First-principles data

| Crystal | Symmetry | Theory | Remark | Magnetic moment per atom [μ_B/atom] |
|---|---|---|---|---|
| Au5CdAl2 | Immm, orthorhombic | r²SCAN | - | 0.00 |
| Y6In2O | Fm-3m, cubic | r²SCAN | the magnetic order is undecided | 0.39 |
| BaCdSe2 | Pnma, orthorhombic | HSEsol | - | 0.00 |
| Tl2TiO3 | Pnma, orthorhombic | r²SCAN | - | 0.00 |
| chalcopyrite silver indium disulfide | - | r2SCAN+rVV10 | - | 0.00 |
| Sc2Cu2P3 | R-3m, rhombohedral | r²SCAN | - | 0.00 |
| Lu3CdC2 | P63/mmc | r²SCAN | - | 0.00 |
| Y2B4C | Pbam, orthorhombic | r²SCAN | - | 0.00 |